DFT results

| compound | symmetry | case | functional | remark | E_surf [J m-2] |
|---|---|---|---|---|---|
| HfTa2Ge2Si4 | #21 | (001) slab, d_slab = 6.7 Å | optB86b-vdW | doubtful: it includes the strain energy of another functional's geometry | 2.69 |
| CuBiOTe | #129 | (100) slab, d_slab = 8.0 Å | PBEsol | - | 0.41 |
| rutile SnO2 | P42/mnm | (100) surface, 4.8 Å film | SevenNet-0 (machine-learned potential) | - | 1.03 |
| cubic strontium disilicide | - | (001) slab, d_slab = 4.9 Å | revTPSS | doubtful: it includes the strain energy of another functional's geometry | 0.86 |
| TlPb | #166 | (11-20) slab, d_slab = 6.9 Å | SevenNet-0 (machine-learned potential) | - | 0.17 |
| silver(I) sulfide (Ag2S) | #63 | (100) slab, d_slab = 7.0 Å | PET-MAD-S 1.6 (machine-learned potential) | - | 0.44 |
| HfPdSi | #62 | (010) slab, d_slab = 7.8 Å | PET-OMAD-S (machine-learned potential) | - | 2.34 |
| thorium orthosilicate (ThSiO4) | #141 | (110) slab, d_slab = 12.6 Å | MACE-MPA-0 (machine-learned potential) | - | 1.11 |